SrSc4Ni5 (P4/mmm)
functional: HSE06
remark: doubtful: it includes the strain energy of another functional's geometry
heat of formation: -0.36 eV/atom